Calculated properties

With GGA-PBEsol, we obtain for randomly placed Al vacancies in Al6Re [Cmcm] (6.1 per 100 lattice sites, or 7% of the Al sites) (remark: the perfect host distorts too; many defects may have changed form on relaxing; not fully relaxed) a typical distance from Re to the nearest Re of 4.47 Å, a typical distance from Re to the nearest Al of 2.51 Å and a typical distance from Al to the nearest Al of 2.65 Å.